Computed values

compound, system, theory, remark, "integrated IR absorption intensity per cell, polarised along the surface normal [km/mol]"
α-cristobalite SiO2(101) slab bearing 4.9 single silanols (≡Si-OH) per square nanometer of surface, "band of the antisymmetric deformation of CH3 bonded to N (the lower in wavenumber of 2 such; one mode per cell) at the reacting site before the step O-Hf(NEtMe)(OH)2* + H2O → O-Hf(OH)3* + HNEtMe (earlier: Hf(NEtMe)4 binds at O-H and loses NEtMe as HNEtMe, then H2O replaces the grafted group's NEtMe with OH, releasing HNEtMe (twice)), lateral cell size 1.6 nm²", r²SCAN+rVV10, not checked against measurements, 2.0
OH-modified Si(111) with one Si–OH bond at every surface Si atom, "band of the umbrella of CH3 bonded to Si (3 modes per cell) at the reacting site after the step O-H* + SiMe3(NMe2) → O-SiMe3* + HNMe2, lateral cell size 1.2 nm²", DFT-PBEsol, not checked against measurements; an idealized termination; the product may have lower forms, 25